Relaxed structures from a DFT study of these cases:
- a Si dangling bond (backed by three N) with Sb in place of the Si near the interface of Si3N4 on the polar faces of Al0.25Ga0.75N
- a Si dangling bond (backed by three N) near the interface of Si3N4 on the polar faces of Al0.25Ga0.75N

They can include metastable forms and reference structures, such as a clean host or a free molecule. Learned potentials proposed many of the starting structures, and made any amorphous part.

A periodic cell (Al20Ga55H20N146SbSi49, charge -1, net moment 1 μB), relaxed in HSE06:
291
Lattice="11.4786 0 0 -0.4415 11.4701 0 -0.3003 -0.2072 23.7841" pbc="T T T"
H 7.346 10.262 0.026
N 10.193 1.192 0.462
N 0.062 6.631 0.567
N 9.18 4.414 0.705
N 3.844 2.721 0.805
N 0.757 3.523 0.833
N 6.085 5.036 0.827
N 10.572 9.676 0.847
N 4.31 11.072 0.763
N 6.992 1.993 0.859
N 5.249 8.045 0.937
N 2.133 8.898 0.854
N 1.641 0.413 0.969
N 3.11 5.806 0.984
N 8.308 7.366 0.954
N 7.476 10.417 1.015
Ga 8.752 2.489 1.233
Al 0.405 1.676 1.338
Ga 10.152 7.854 1.345
Al 9.256 10.964 1.318
Ga 6.541 0.27 1.396
Ga 3.375 0.901 1.406
Ga 5.678 3.193 1.408
Ga 2.588 4.083 1.443
Ga 10.965 4.871 1.401
Ga 1.799 7.052 1.388
Al 0.845 10.185 1.421
Ga 7.836 5.564 1.472
Al 4.768 6.275 1.48
Ga 3.907 9.338 1.499
Ga 6.991 8.634 1.56
N 9.232 10.936 3.242
N 0.359 1.755 3.266
N 8.802 2.514 3.26
N 10.971 4.844 3.318
N 10.106 7.837 3.308
N 0.866 10.071 3.334
N 6.531 0.197 3.365
N 3.5 0.956 3.37
N 5.659 3.322 3.375
N 2.579 4.049 3.401
N 7.831 5.543 3.395
N 4.829 6.331 3.398
N 1.739 7.112 3.387
N 3.901 9.321 3.429
N 6.953 8.61 3.469
Ga 1.694 0.447 3.897
Ga 10.103 1.241 3.94
Ga 7.002 2.008 3.908
Al 3.044 5.823 3.92
Ga 10.551 9.646 3.93
Ga 3.905 2.75 3.988
Ga 0.809 3.515 3.959
Ga 9.211 4.279 3.956
Al 6.09 5.052 3.985
Ga -0.028 6.604 3.997
Ga 8.335 7.339 3.988
Al 5.218 8.08 4.023
Al 2.144 8.853 4.001
Ga 7.456 10.437 3.969
Ga 4.35 11.146 4.027
N 1.698 0.457 5.883
N 10.101 1.222 5.897
N 6.991 1.952 5.896
N 3.896 2.744 5.933
N 0.779 3.538 5.919
N 9.257 4.294 5.91
N 6.109 5.038 5.871
N 3.001 5.835 5.852
N -0.028 6.553 5.949
N 8.338 7.356 5.925
N 5.194 8.126 5.903
N 2.168 8.849 5.903
N 10.539 9.648 5.884
N 7.426 10.452 5.925
N 4.371 11.127 5.984
Al 6.55 0.21 6.527
Ga 8.763 2.491 6.51
Ga 5.671 3.249 6.529
Ga 2.572 4.045 6.52
Al 10.988 4.794 6.523
Ga 7.877 5.551 6.499
Ga 4.775 6.315 6.516
Al 1.727 7.089 6.49
Ga 10.118 7.87 6.533
Ga 6.978 8.642 6.506
Al 3.897 9.364 6.523
Ga 0.835 10.145 6.542
Ga 9.214 10.912 6.542
Ga 3.454 0.959 6.561
Ga 0.39 1.731 6.551
N 6.538 0.21 8.434
N 10.996 4.781 8.419
N 7.83 5.545 8.436
N 1.733 7.09 8.38
N 3.924 9.325 8.413
N 3.424 0.994 8.526
N 0.419 1.692 8.524
N 8.758 2.493 8.455
N 5.632 3.275 8.49
N 2.615 4 8.482
N 4.828 6.308 8.476
N 10.109 7.906 8.474
N 6.946 8.621 8.451
N 0.848 10.185 8.516
N 9.212 10.907 8.495
Ga 9.202 4.301 9.025
Al 6.107 5.024 9.05
Ga -0.034 6.597 9.016
Ga 8.316 7.353 9.01
Al 5.222 8.083 9.027
Ga 10.09 1.227 9.107
Ga 6.98 1.991 9.091
Al 3.899 2.751 9.105
Ga 0.849 3.505 9.127
Ga 3.024 5.806 9.091
Ga 2.156 8.854 9.108
Ga 7.427 10.404 9.086
Ga 4.313 11.128 9.065
Al 1.719 0.445 9.165
Ga 10.562 9.688 9.19
N 9.201 4.303 10.95
N 6.128 4.989 10.943
N -0.013 6.636 10.936
N 8.344 7.374 10.915
N 5.207 8.075 10.912
N 3.902 2.758 11.005
N 2.965 5.831 11.037
N 7.428 10.403 11.048
N 4.266 11.04 11.005
N 1.684 0.441 11.084
N 10.067 1.284 11.051
N 7.035 1.97 11.061
N 0.825 3.484 11.121
N 2.178 8.804 11.074
N 10.558 9.747 11.206
Ga 10.981 4.857 11.509
Ga 6.463 0.159 11.603
Al 0.354 1.697 11.644
Al 8.783 2.567 11.57
Ga 5.668 3.218 11.637
Ga 7.862 5.612 11.571
Ga 4.783 6.261 11.56
Ga 10.1 7.89 11.592
Ga 6.979 8.584 11.556
Al 3.927 9.257 11.604
Ga 3.471 0.957 11.708
Al 1.672 7.068 11.668
Ga 2.603 4.049 11.794
Ga 9.129 11.015 11.758
Ga 0.941 10.111 11.876
H 0.242 1.496 13.223
H 3.674 1.101 13.285
N 6.091 0.013 13.435
N 8.93 2.929 13.376
N 10.824 5.187 13.428
N 6.969 8.253 13.434
N 8.094 5.754 13.478
N 5.008 6.088 13.455
N 1.394 7.159 13.529
N 9.992 7.8 13.48
N 4.053 8.682 13.553
N 5.566 3.125 13.738
N 2.937 4.274 13.673
N 9.021 -0.02 13.806
N 1.56 9.836 13.822
H 6.537 3.383 13.949
H 0 4.522 13.871
Si 9.182 4.55 13.885
H 4.265 9.612 13.947
Si 8.393 7.403 13.991
Si 5.483 7.601 14.043
Si -0.206 6.835 14.102
Si 4.539 4.641 14.223
H 0.463 2.634 14.327
Si 2.372 8.348 14.313
H 9.322 10.969 14.365
Si 5.616 1.34 14.481
Si 6.953 11.172 14.498
Si 8.845 1.702 14.555
N 0.563 3.376 15.026
N 7.273 1.372 15.148
Si 0.902 10.617 15.129
Si 2.174 3.899 15.154
N 1.538 0.817 15.407
N 10.678 10.674 15.542
N 9.28 4.366 15.553
N 10.093 1.841 15.747
N 3.378 2.747 15.725
N 8.456 7.862 15.687
N 4.659 0.468 15.78
N -0.378 6.795 15.843
N 5.683 7.636 15.756
N 6.574 10.149 15.783
N 4.685 4.837 15.948
Si 10.624 3.445 16.04
H 9.386 5.258 16.019
N 2.783 8.041 15.993
Si -0.096 0.831 16.142
Si 3.032 1.192 16.186
N 1.908 5.233 16.296
Si 7.029 8.573 16.313
Si 9.818 7.614 16.726
Si 4.35 7.919 16.737
N 1.28 10.04 16.764
Si 5.258 10.841 16.784
Si 4.55 3.339 16.863
H 6.461 2.079 16.962
Si 0.435 5.742 17.043
Si 3.415 5.386 17.066
Si -0.371 10.239 17.174
N 4.224 9.556 17.356
N 11.009 4.191 17.503
Si 2.493 9.155 17.455
N 5.707 2.355 17.593
Sb 7.51 5.492 17.663
N 2.627 1.395 17.831
N 9.329 6.434 17.83
N 10.29 8.942 17.778
N -0.164 0.372 17.865
N 4.016 6.707 17.936
N 6.825 0.044 18.015
N 7.106 8.709 18.037
N 3.539 4.027 18.083
H 2.095 0.655 18.262
N 0.47 6.749 18.464
Si 7.364 10.314 18.742
Si 2.748 2.765 18.869
Si 5.95 1.197 19.032
N 9.533 2.235 19.035
Si 9.948 3.907 18.961
Si 10.37 6.478 19.202
N 2.074 8.838 19.175
Si 10.318 0.726 19.277
N 8.301 4.549 19.313
N 8.97 10.689 19.334
H 8.572 2.247 19.411
Si 10.088 9.312 19.484
Si 6.536 8.039 19.622
Si 4.213 6.293 19.662
N 4.923 -0.16 19.769
N 1.328 3.053 19.834
Si 1.504 7.278 19.775
N 3.902 2.357 20.038
N 10.867 4.987 19.956
N 5.447 4.982 20.064
N 2.493 5.886 20.088
N 9.779 7.792 20.137
N 4.871 7.917 20.08
N 6.667 9.704 20.194
N 6.52 2.19 20.27
N 2.162 0.337 20.361
Si 1.085 4.676 20.448
N -0.032 9.9 20.424
Si 1.727 10.072 20.427
Si 7.169 5.191 20.458
Si 3.812 0.763 20.627
Si 5.244 3.251 20.605
N 7.365 6.895 20.594
Si 4.772 9.701 20.64
Si 1.14 1.613 20.904
H -0.397 10.708 20.944
N 10.995 0.959 21.004
N 0.654 7.396 21.412
H 0.115 8.261 21.374
Si 8.727 7.511 21.465
N 3.121 9.831 21.542
H 7.601 1.029 21.59
Si 7.276 10.177 21.775
N 8.341 0.382 21.932
N 7.334 4.546 22.102
N 0.77 4.848 22.178
N 5.529 10.13 22.244
N 4.061 0.907 22.323
N 4.675 3.558 22.269
N 9.57 6.103 22.288
N 8.357 8.956 22.266
Si 9.786 1.29 22.355
N 1.685 2.315 22.394
N 10.095 3.07 22.398
H 5.295 6.136 22.49
Si -0.152 6.261 22.511
Si 8.96 4.464 22.721
Si 3.48 2.416 22.847
Si 4.043 10.801 22.783
Si 0.377 3.362 22.886
Si 5.734 4.772 22.859
H 1.907 8.681 23.617
H 10.169 9.452 23.609
H 7.944 7.275 23.728
H 4.977 7.882 23.701

A periodic cell (Al20Ga55H20N146SbSi49, charge -2), relaxed in HSE06:
291
Lattice="11.4786 0 0 -0.4415 11.4701 0 -0.3003 -0.2072 23.7841" pbc="T T T"
H 7.398 10.234 0.015
N 10.198 1.182 0.461
N 0.075 6.619 0.576
N 9.191 4.401 0.717
N 4.32 11.054 0.746
N 3.847 2.702 0.803
N 0.765 3.512 0.829
N 6.087 5.018 0.845
N 2.141 8.885 0.849
N 10.578 9.66 0.846
N 7 1.98 0.87
N 5.255 8.029 0.933
N 1.646 0.399 0.974
N 3.117 5.792 0.996
N 8.31 7.346 0.956
N 7.486 10.401 1.009
Ga 8.763 2.476 1.223
Al 0.409 1.665 1.328
Ga 10.158 7.838 1.334
Al 9.264 10.951 1.308
Ga 6.547 0.249 1.372
Ga 3.386 0.88 1.39
Ga 5.68 3.175 1.404
Ga 2.594 4.065 1.435
Ga 10.976 4.86 1.399
Ga 1.806 7.041 1.386
Al 0.848 10.169 1.411
Ga 7.84 5.543 1.476
Al 4.776 6.262 1.478
Ga 6.997 8.623 1.549
Ga 3.915 9.327 1.487
N 9.238 10.927 3.239
N 0.364 1.745 3.261
N 8.808 2.504 3.259
N 10.978 4.833 3.319
N 10.109 7.825 3.304
N 0.87 10.058 3.328
N 6.536 0.183 3.353
N 3.506 0.942 3.362
N 5.662 3.309 3.376
N 2.584 4.037 3.399
N 7.836 5.531 3.4
N 4.834 6.322 3.399
N 1.744 7.102 3.387
N 3.906 9.31 3.421
N 6.957 8.6 3.462
Ga 1.699 0.436 3.881
Ga 10.108 1.231 3.932
Ga 7.007 1.994 3.894
Al 3.049 5.812 3.91
Ga 10.554 9.636 3.92
Ga 3.908 2.736 3.98
Ga 0.814 3.505 3.953
Ga 9.217 4.268 3.951
Al 6.093 5.04 3.981
Ga -0.024 6.595 3.991
Ga 8.339 7.329 3.982
Al 5.222 8.071 4.016
Al 2.15 8.844 3.994
Ga 7.461 10.427 3.957
Ga 4.356 11.135 4.016
N 3.004 5.828 5.846
N 1.701 0.45 5.873
N 10.105 1.215 5.891
N 6.994 1.945 5.888
N 3.898 2.736 5.927
N 0.782 3.531 5.914
N 9.26 4.287 5.906
N 6.111 5.031 5.867
N -0.025 6.547 5.945
N 8.341 7.351 5.92
N 5.197 8.12 5.897
N 2.171 8.842 5.897
N 10.541 9.64 5.877
N 7.428 10.445 5.917
N 4.374 11.12 5.977
Al 6.553 0.204 6.519
Ga 0.393 1.724 6.543
Ga 8.765 2.484 6.501
Ga 5.674 3.241 6.521
Ga 2.575 4.038 6.515
Al 10.991 4.788 6.516
Ga 7.879 5.545 6.492
Ga 4.777 6.308 6.51
Al 1.73 7.083 6.483
Ga 10.12 7.865 6.527
Ga 6.981 8.637 6.499
Al 3.899 9.358 6.516
Ga 0.837 10.138 6.534
Ga 9.216 10.905 6.534
Ga 3.456 0.951 6.553
N 6.538 0.208 8.426
N 8.759 2.49 8.446
N 10.998 4.778 8.41
N 7.829 5.543 8.427
N 1.734 7.087 8.374
N 6.946 8.619 8.443
N 3.924 9.322 8.405
N 3.424 0.992 8.518
N 0.42 1.689 8.515
N 5.632 3.274 8.482
N 2.615 3.997 8.476
N 4.828 6.305 8.47
N 10.111 7.903 8.467
N 0.848 10.181 8.507
N 9.212 10.903 8.486
Ga 9.204 4.3 9.016
Al 6.107 5.022 9.046
Ga -0.033 6.593 9.012
Ga 8.316 7.351 9.002
Al 5.221 8.081 9.021
Ga 10.09 1.224 9.099
Ga 6.98 1.991 9.084
Al 3.9 2.749 9.101
Ga 0.848 3.502 9.123
Ga 3.024 5.803 9.088
Ga 2.156 8.851 9.104
Ga 7.427 10.403 9.082
Ga 4.313 11.126 9.059
Al 1.718 0.442 9.158
Ga 10.563 9.687 9.187
N 9.201 4.307 10.935
N 6.126 4.992 10.938
N -0.013 6.633 10.929
N 8.342 7.376 10.904
N 5.203 8.077 10.903
N 10.066 1.284 11.038
N 7.034 1.979 11.05
N 3.901 2.76 11
N 2.963 5.831 11.032
N 7.424 10.408 11.042
N 4.263 11.041 10.995
N 1.679 0.439 11.071
N 0.821 3.483 11.114
N 2.176 8.805 11.069
N 10.555 9.75 11.199
Ga 10.977 4.858 11.515
Ga 6.976 8.585 11.55
Ga 6.458 0.169 11.593
Al 0.352 1.695 11.638
Al 8.786 2.572 11.559
Ga 5.666 3.223 11.64
Ga 7.863 5.615 11.568
Ga 4.781 6.264 11.558
Ga 10.1 7.889 11.585
Al 3.925 9.259 11.602
Ga 3.463 0.957 11.704
Al 1.67 7.068 11.668
Ga 2.597 4.049 11.795
Ga 9.125 11.02 11.762
Ga 0.939 10.111 11.879
H 0.246 1.486 13.214
H 3.631 1.1 13.276
N 6.083 0.053 13.419
N 8.946 2.938 13.353
N 10.819 5.191 13.43
N 6.965 8.251 13.419
N 8.092 5.762 13.469
N 4.994 6.098 13.45
N 1.388 7.166 13.524
N 9.992 7.802 13.463
N 4.051 8.691 13.543
N 5.552 3.145 13.735
N 2.914 4.281 13.671
N 9.018 -0.002 13.792
N 1.554 9.841 13.818
H -0.01 4.525 13.879
Si 9.174 4.558 13.892
H 4.26 9.618 13.947
H 6.516 3.413 13.957
Si 8.395 7.411 13.985
Si 5.482 7.607 14.042
Si -0.213 6.84 14.108
Si 4.513 4.656 14.224
H 0.442 2.637 14.338
Si 2.369 8.353 14.311
H 9.311 10.985 14.362
Si 5.614 1.366 14.489
Si 6.946 11.207 14.479
Si 8.845 1.733 14.554
N 0.541 3.383 15.03
N 7.273 1.4 15.137
Si 0.9 10.622 15.132
Si 2.153 3.906 15.16
N 1.539 0.823 15.404
N 9.233 4.321 15.543
N 10.677 10.679 15.543
N 10.094 1.839 15.742
N 3.367 2.758 15.725
N 5.691 7.656 15.75
N 8.466 7.9 15.66
N 6.552 10.176 15.741
N 4.656 0.48 15.77
N -0.391 6.809 15.841
N 4.645 4.856 15.94
Si 10.597 3.453 16.049
N 2.786 8.047 15.982
Si -0.096 0.836 16.142
H 9.095 5.127 16.136
Si 3.032 1.201 16.185
N 1.873 5.233 16.301
Si 7.044 8.618 16.281
Si 9.802 7.621 16.731
Si 4.355 7.922 16.735
N 1.281 10.046 16.763
Si 5.261 10.853 16.78
Si 4.543 3.359 16.864
H 6.469 2.123 16.985
Si 0.393 5.746 17.047
Si 3.378 5.395 17.067
Si -0.373 10.248 17.181
N 4.223 9.563 17.342
N 10.971 4.201 17.508
Si 2.494 9.155 17.451
N 5.683 2.357 17.593
N 2.631 1.398 17.831
Sb 7.35 5.687 17.796
N 9.306 6.458 17.835
N 10.29 8.954 17.785
N -0.167 0.389 17.863
N 3.983 6.713 17.926
N 6.83 0.055 18.007
N 7.153 8.775 17.981
N 3.528 4.036 18.085
H 2.105 0.656 18.264
N 0.443 6.752 18.468
Si 7.362 10.317 18.749
Si 2.754 2.766 18.874
Si 5.949 1.193 19.027
N 9.505 2.256 19.044
Si 9.888 3.941 18.966
Si 10.332 6.489 19.209
N 2.071 8.832 19.164
Si 10.305 0.747 19.273
N 8.971 10.709 19.344
H 8.542 2.252 19.419
N 8.282 4.62 19.355
Si 6.59 7.866 19.494
Si 10.079 9.322 19.492
Si 4.221 6.298 19.657
N 4.939 -0.171 19.764
N 1.332 3.051 19.833
Si 1.494 7.272 19.762
N 3.906 2.351 20.044
N 10.852 4.993 19.96
N 4.895 7.899 20.047
N 5.441 4.978 20.099
N 2.483 5.883 20.076
N 9.752 7.804 20.154
N 6.686 9.643 20.175
N 6.526 2.185 20.264
N 2.171 0.329 20.357
Si 1.074 4.677 20.432
N -0.024 9.897 20.424
Si 1.739 10.06 20.425
Si 7.17 5.236 20.513
Si 3.826 0.747 20.619
Si 5.254 3.248 20.607
Si 4.838 9.65 20.611
N 7.335 6.922 20.776
Si 1.148 1.608 20.896
H -0.386 10.704 20.945
N 10.999 0.969 20.995
N 0.651 7.394 21.413
H 0.11 8.257 21.376
Si 8.729 7.541 21.515
N 3.138 9.809 21.528
H 7.603 1.041 21.563
Si 7.296 10.169 21.741
N 8.338 0.395 21.918
N 7.335 4.527 22.14
N 0.777 4.841 22.174
N 5.552 10.114 22.233
N 4.067 0.886 22.319
Si 9.785 1.29 22.335
N 4.687 3.532 22.283
N 9.583 6.106 22.32
N 8.423 9.018 22.3
N 1.69 2.302 22.393
N 10.1 3.068 22.406
H 5.277 6.113 22.521
Si -0.144 6.253 22.506
Si 8.965 4.465 22.729
Si 3.487 2.394 22.84
Si 4.058 10.772 22.752
Si 0.384 3.354 22.878
Si 5.735 4.753 22.872
H 1.913 8.667 23.612
H 10.142 9.439 23.609
H 7.938 7.227 23.729
H 4.986 7.865 23.696

A periodic cell (Al20Ga55H20N146SbSi49, charge +2), relaxed in HSE06:
291
Lattice="11.4786 0 0 -0.4415 11.4701 0 -0.3003 -0.2072 23.7841" pbc="T T T"
H 7.445 10.255 0.026
N 10.232 1.187 0.508
N 0.054 6.632 0.552
N 9.242 4.383 0.705
N 6.186 4.986 0.689
N 7.04 1.959 0.778
N 3.908 2.741 0.779
N 0.812 3.522 0.85
N 2.156 8.899 0.839
N 10.598 9.682 0.841
N 4.324 11.08 0.773
N 1.673 0.425 0.931
N 3.145 5.804 0.911
N 8.349 7.369 0.936
N 5.288 8.035 0.89
N 7.518 10.405 1.018
Ga 8.775 2.487 1.288
Ga 6.577 0.255 1.419
Ga 3.395 0.912 1.427
Al 0.45 1.679 1.38
Ga 5.747 3.171 1.408
Ga 11.01 4.869 1.428
Al 4.815 6.254 1.406
Ga 1.833 7.047 1.368
Ga 10.175 7.864 1.371
Al 0.879 10.196 1.427
Al 9.29 10.956 1.367
Ga 2.643 4.101 1.456
Ga 7.899 5.57 1.452
Ga 3.934 9.317 1.494
Ga 7.021 8.618 1.56
N 0.39 1.755 3.281
N 8.82 2.509 3.269
N 5.699 3.317 3.347
N 10.999 4.842 3.327
N 4.864 6.318 3.337
N 10.135 7.842 3.315
N 0.893 10.082 3.329
N 9.259 10.936 3.263
N 6.557 0.2 3.362
N 3.523 0.965 3.368
N 2.615 4.055 3.394
N 7.86 5.541 3.365
N 1.767 7.107 3.358
N 3.927 9.317 3.413
N 6.976 8.608 3.46
Ga 1.721 0.448 3.929
Ga 7.025 2.003 3.943
Al 3.078 5.829 3.919
Ga 10.131 1.24 3.963
Ga 3.937 2.757 3.993
Ga 0.843 3.519 3.976
Ga 9.234 4.284 3.967
Al 6.119 5.054 3.973
Ga 0.003 6.607 4.005
Ga 8.359 7.339 3.99
Al 5.242 8.07 4.01
Al 2.167 8.852 3.995
Ga 10.582 9.648 3.951
Ga 7.478 10.43 3.984
Ga 4.371 11.143 4.029
N 3.019 5.844 5.843
N 1.714 0.464 5.896
N 10.117 1.23 5.907
N 7.004 1.957 5.906
N 3.915 2.752 5.93
N 0.797 3.545 5.925
N 9.269 4.299 5.91
N 6.124 5.042 5.857
N -0.011 6.559 5.949
N 8.352 7.359 5.92
N 5.207 8.125 5.889
N 2.18 8.851 5.896
N 10.556 9.653 5.894
N 7.438 10.455 5.929
N 4.384 11.131 5.979
Al 6.561 0.212 6.535
Ga 8.778 2.498 6.521
Ga 5.685 3.26 6.538
Ga 2.589 4.054 6.525
Al 11.001 4.801 6.529
Ga 7.889 5.557 6.502
Ga 4.789 6.319 6.517
Al 1.74 7.095 6.494
Ga 10.129 7.874 6.537
Ga 6.989 8.642 6.505
Al 3.909 9.364 6.518
Ga 3.471 0.967 6.566
Ga 0.405 1.739 6.566
Ga 0.851 10.148 6.553
Ga 9.227 10.917 6.551
N 6.539 0.218 8.44
N 10.995 4.792 8.426
N 7.83 5.555 8.437
N 1.73 7.098 8.386
N 6.947 8.627 8.45
N 3.924 9.334 8.412
N 3.428 1.007 8.53
N 0.422 1.705 8.537
N 8.761 2.502 8.463
N 5.635 3.285 8.497
N 2.616 4.011 8.486
N 4.827 6.317 8.477
N 10.108 7.913 8.477
N 0.851 10.198 8.526
N 9.215 10.919 8.502
Ga 9.2 4.311 9.028
Al 6.108 5.036 9.046
Ga -0.038 6.607 9.022
Ga 8.315 7.362 9.013
Al 5.222 8.093 9.021
Ga 10.093 1.239 9.112
Ga 6.984 1.999 9.091
Al 3.899 2.763 9.104
Ga 0.847 3.52 9.131
Ga 3.02 5.816 9.091
Ga 2.154 8.862 9.104
Ga 7.429 10.409 9.078
Ga 4.312 11.138 9.058
Al 1.722 0.461 9.171
Ga 10.562 9.695 9.184
N 6.116 5.008 10.943
N -0.036 6.649 10.949
N 8.33 7.387 10.925
N 5.196 8.09 10.913
N 3.891 2.777 11.017
N 9.183 4.313 10.957
N 2.947 5.843 11.048
N 7.421 10.414 11.046
N 4.254 11.055 11.004
N 1.687 0.468 11.105
N 10.064 1.302 11.063
N 7.028 1.981 11.072
N 0.811 3.507 11.136
N 2.158 8.817 11.079
N 10.546 9.76 11.209
Ga 10.953 4.873 11.511
Ga 4.768 6.277 11.535
Ga 6.457 0.165 11.582
Al 8.776 2.581 11.58
Ga 5.665 3.239 11.609
Ga 7.85 5.624 11.566
Ga 10.081 7.909 11.6
Ga 6.968 8.6 11.551
Al 3.907 9.272 11.581
Ga 3.478 0.975 11.697
Al 0.346 1.721 11.652
Al 1.648 7.081 11.664
Ga 9.122 11.029 11.735
Ga 2.586 4.065 11.788
Ga 0.92 10.134 11.853
H 0.235 1.542 13.24
H 3.786 1.167 13.307
N 6.069 0.001 13.418
N 8.912 2.949 13.397
N 10.764 5.207 13.442
N 4.966 6.111 13.444
N 6.935 8.282 13.445
N 8.037 5.767 13.488
N 1.348 7.171 13.539
N 9.946 7.821 13.502
N 4.005 8.705 13.54
N 2.927 4.247 13.709
N 8.988 0.013 13.816
N 5.543 3.149 13.756
N 1.507 9.875 13.823
H -0.044 4.55 13.858
Si 9.122 4.574 13.916
H 4.225 9.641 13.916
H 6.515 3.395 13.969
Si 8.346 7.407 13.992
Si 5.436 7.63 14.011
Si -0.257 6.844 14.098
Si 4.533 4.66 14.195
H 0.434 2.691 14.283
Si 2.316 8.389 14.28
Si 5.564 1.343 14.409
H 9.289 10.996 14.365
Si 6.925 11.186 14.483
Si 8.796 1.72 14.562
N 0.527 3.409 15.015
N 7.214 1.383 15.148
Si 0.843 10.644 15.128
Si 2.135 3.92 15.168
N 1.493 0.85 15.423
N 9.186 4.358 15.596
N 10.618 10.709 15.551
N 5.609 7.668 15.733
N 8.398 7.83 15.713
N 4.607 0.521 15.764
N 10.036 1.862 15.798
N 6.536 10.169 15.78
N 3.303 2.843 15.916
N 4.717 4.881 15.949
N -0.421 6.766 15.861
Si 10.578 3.471 15.999
N 2.709 8.091 15.971
Si -0.147 0.85 16.168
Si 2.989 1.222 16.184
H 9.121 5.188 16.168
Si 6.97 8.575 16.281
N 1.928 5.207 16.378
Si 9.747 7.554 16.739
Si 4.281 8.024 16.671
Si 5.213 10.874 16.733
Si 4.626 3.398 16.832
N 1.191 10.061 16.778
H 6.438 2.042 16.896
Si 3.461 5.486 17.001
Si 0.433 5.765 17.035
Si -0.466 10.223 17.164
N 4.149 9.627 17.34
Si 2.419 9.187 17.439
N 11.059 4.141 17.477
N 5.718 2.361 17.557
N 2.533 1.408 17.821
N 10.192 8.921 17.772
N 11.221 0.35 17.907
N 9.312 6.354 17.883
N 3.932 6.824 17.885
N 6.787 0.076 18.009
N 6.99 8.711 18.016
H 1.954 0.7 18.249
N 3.754 4.163 18.284
Sb 7.45 5.758 18.367
N 0.427 6.79 18.44
H 8.845 2.056 18.455
Si 7.287 10.306 18.733
Si 2.716 2.735 18.859
Si 10.108 3.865 18.905
Si 5.801 1.185 18.953
N 8.428 4.251 19.212
Si 10.394 6.461 19.206
N 2.016 8.865 19.178
N 9.469 2.144 19.266
Si 10.322 0.595 19.395
N 4.62 4.712 19.407
N 8.893 10.624 19.407
Si 10.012 9.248 19.481
Si 3.952 6.428 19.574
Si 6.406 8.078 19.61
N 4.914 -0.158 19.767
Si 1.365 7.353 19.797
N 3.954 2.194 19.884
N 1.369 3.082 19.868
N 10.903 4.963 19.937
N 6.438 2.349 20.138
N 2.348 5.973 20.091
N 9.743 7.727 20.14
N 4.765 7.914 20.115
N 7.302 6.769 20.201
N 6.569 9.711 20.179
N 2.105 0.336 20.357
Si 7.842 3.205 20.396
N -0.102 9.877 20.405
Si 1.651 10.077 20.424
Si 5.006 3.339 20.475
Si 1.085 4.712 20.487
Si 3.76 0.662 20.654
Si 4.714 9.718 20.662
Si 1.13 1.612 20.941
H -0.475 10.621 21.002
N 10.999 0.907 21.058
Si 8.578 7.307 21.327
N 0.558 7.426 21.434
H -0.013 8.267 21.427
N 3.079 9.919 21.52
Si 7.215 10.06 21.773
N 7.576 3.898 21.991
N 8.378 0.258 22.069
N 4.673 3.624 22.132
H 5.929 5.9 22.149
N 0.759 4.866 22.194
N 9.504 5.993 22.234
N 8.132 8.698 22.179
N 5.484 10.123 22.247
N 4.102 0.939 22.302
N 1.748 2.341 22.38
N 10.215 2.993 22.402
Si 9.848 1.208 22.469
Si -0.214 6.256 22.535
H 7.625 0.744 22.575
Si 9.079 4.336 22.736
Si 6 4.551 22.746
Si 3.508 2.43 22.849
Si 4.036 10.826 22.823
Si 0.449 3.366 22.923
H 1.917 8.685 23.603
H 10.244 9.458 23.605
H 7.995 7.332 23.713
H 5.031 7.916 23.658
